{"formula": "Zr6Sc2Si", "sg": "Immm", "xc": "optB88-vdW", "density of states within about 0.4 eV of the Fermi level [states/eV per atom]": 1.216}
{"formula": "L12 MnPt3", "sg": "Pm-3m, #221", "case": "Mn-site Si (SiMn), 1 out of 8", "xc": "DFT-r2SCAN", "density of states within about 0.4 eV of the Fermi level [states/eV per atom]": 0.673, "spin polarisation near the Fermi level [%]": 13.83, "net spin moment of the cell [μB]": 31.71, "largest spin moment on one atom [μB]": 4.140}
{"formula": "Sc5S2", "sg": "C2/c, #15", "case": "(001) slab, 6.2 Å thick", "xc": "DFT-r2SCAN", "work function [eV]": 3.3}
{"formula": "NbPd2", "sg": "I4/mmm", "case": "(110) surface, 11.8 Å film", "xc": "r2SCAN+rVV10", "surface energy [J/m2]": 2.2}